{"formula": "Co-Ga-Al compound CoGaAl₂", "sg": "Cmcm, no. 63", "xc": "r²SCAN", "volume [Å³ per atom]": 13.8}
{"formula": "Ti-Nb-Mo compound TiNbMo₅", "sg": "Fmm2, no. 42", "xc": "MACE-MPA-0 (machine-learned potential)", "volume [Å³ per atom]": 16.1}